Simulation summary

formula & symmetry & case & method & remark & result \\
\hline
Cu$_{2}$Ni & #139 & - & GGA-PBEsol & - & density of states within about 0.2 eV of the Fermi level 0.671 states/eV per atom; mean Fermi velocity 4.394 10⁵ m/s; Drude plasma energy (mean over directions) 6.281 eV; Drude plasma energy (in the basal plane) 6.413 eV; Drude plasma energy (along c) 6.010 eV; resistivity times mean free path, ρλ (mean over directions) 6.729 10⁻¹⁶ Ω m² \\
L10 AlMn & - & -1.6% biaxial strain parallel to (110) & HSE03 & - & theoretical band gap 0.00 eV \\
SnAuAg$_{4}$ & #5 & - & WC & - & density of states within about 0.4 eV of the Fermi level 0.266 states/eV per atom \\
1T-ZrSe2 & P-3m1 & - & RPA@r²SCAN & - & energy relative to the R-3m structure -9.75 meV/atom \\
Al$_{2}$CTe & #115 & - & MACE-MPA-0 (machine-learned potential) & doubtful: it relaxed to a cell whose proportions differ from the given one's by over 8% & bulk modulus 86 GPa \\
ScBaSe$_{2}$F & #123 & with the lattice vectors of BaScS$_{2}$F & r²SCAN & - & theoretical smallest direct gap 1.482 eV \\
Ca$_{4}$N$_{2}$ClI & #166 & +2.4% biaxial strain parallel to (11$\bar{2}$0) & SevenNet-l3i5 (machine-learned potential) & - & energy relative to the unstrained cell 7.708 meV/atom; mean in-plane stress, positive in tension 2.325 GPa \\
SnZrO$_{4}$ & #119 & - & PET-OMat-S+D3(BJ) (machine-learned potential) & - & volume 14.3 Å³/atom \\
Sn4CdS3Se2 & I4mm & - & r²SCAN & - & energy of formation -0.46 eV/atom \\
As$_{2}$Te$_{3}$ & #12 & - & r²SCAN+D3(BJ) & - & volume 28.2 Å³/atom \\
Al$_{6}$As$_{5}$Sb & #21 & 2 GPa & PET-OMAD-S+D3(BJ) (machine-learned potential) & - & mean lattice thermal conductivity at 300 K 30.57 W/(m K); mean lattice thermal conductivity at 300 K with a single isotope of each element 30.81 W/(m K) \\
NbTe$_{2}$H & #160 & - & RPA@r²SCAN & - & energy of formation -0.52 eV/atom \\